Calculated properties

crystal & symmetry & case & theory & result \\
\hline
Ni3Pd & Cmmm, No. 65 & under an applied pressure of 16 GPa & PBE & distance from nickel to the furthest atom in its first coordination sphere 3.040 Å; relative volume change -7.268 % \\
MnP-type NiGe & - & ε_[010] = +1%, uniaxial & PBE & distance from nickel to the furthest atom in its first coordination sphere 2.833 Å; avg. transverse strain εT -0.352 % \\
Ni4Ag3In3 & P2/m, No. 10 & (100) biaxial strain, ε = +2.25% & PBE & distance from nickel to the furthest atom in its first coordination sphere 3.038 Å; out-of-plane strain ε⊥ for the (100) orientation -1.471 % \\
MnFe2Ni3 & Pmmm & - & PBEsol & distance from nickel to the furthest atom in its first coordination sphere 2.488 Å \\